Calculations on In2Ga2STe5 (Cm) (under biaxial strain of +4.5% in the (100) plane) with HSE yield a mean atomic volume of 35.7 Å³/atom.
Calculations on TaCo2Al (Fm-3m) (-0.5% biaxial strain in the (001) plane) with BLYP (remark: doubtful: the smearing may have much effect on the result) yield a net spin moment of 0.50 μB/atom. Experiment gives unstrained TaCo2Al (L2_1, Fm-3m) a saturation moment per atom of 0.375 μB.
Calculations on FeCoNi4 (C2/m) with PBEsol+SOC yield a net spin moment of 1.10 μB/atom.
With HSEsol+SOC, we obtain for FeTi2Te4 (C2/m) a mean atomic volume of 21.2 Å³/atom.